Formula; System; Functional; Remark; Result
a-InGaZnO₄ (cooling rate 270 K/ps); O atom (bonded to 1 In and 2 Ga at 1.87 to 2.15 Å), defect-free, quenched sample 8; r²SCAN; "such values missed their lab check; a learned potential made the glass"; "quadrupole coupling C_Q of ¹⁷O 5.69 MHz; field-gradient asymmetry η 0.31"
amorphous In-Ga-Zn-O (In:Ga:Zn = 2:1:1); O atom (bonded to 2 In, 1 Ga and 1 Zn at 1.99 to 2.15 Å), defect-free, quenched sample 1; HSE06 on r2SCAN geometries; "such values missed their lab check; a learned potential made the glass"; quadrupole coupling C_Q of ¹⁷O -0.61 MHz